Simulation summary

- Mg₂Rh (P6̄2m, No. 189), Li substitutional on Mg (12-fold site), on 1 of 18 sublattice sites: LDA (remark: doubtful: it includes the strain energy of another functional's geometry) substitution energy 0.38 eV
- Al₃AsSb₂ (I4̄m2, No. 119), (100) facet, film thickness 4.3 Å: r2SCAN+rVV10 surface energy 0.67 J/m²
- CuS₈Sc₄Y (R3m, No. 160), P substitutional on S (next to 1 Cu and 3 Sc), on 1 of 16 sublattice sites: GGA-PBEsol substitution energy 2.59 eV
- Ag₂FePd₉ (P4/mmm, No. 123): r²SCAN density of states within about 0.4 eV of the Fermi level 0.807 states/eV per atom, spin polarisation near the Fermi level -26.94 %, largest spin moment on one atom 3.607 μB
- O₆PbRu₂Zr (R3, No. 146), Ag substitutional on Pb, on 1 of 4 sublattice sites: vdW-DF2 density of states within about 0.4 eV of the Fermi level 0.579 states/eV per atom, spin polarisation near the Fermi level -40.53 %, net spin moment of the cell 8.92 μB, largest spin moment on one atom 0.875 μB
- CCl₂Eu₂N₂ (C2/m, No. 12): PBEsol+SOC largest spin moment on one atom 6.613 μB, largest orbital moment on one atom, in size 0.065 μB
- LaPt, (110)-oriented film, about 13 Å thick, with samarium in place of the outermost lanthanum: r²SCAN density of states within about 0.2 eV of the Fermi level 0.903 states/eV per atom, spin polarisation near the Fermi level 41.16 %, largest spin moment on one atom 5.599 μB
- AlAs₂B₄P₃ (R3m, No. 160): r²SCAN lattice constant a 3.396 Å, lattice constant c 42.39 Å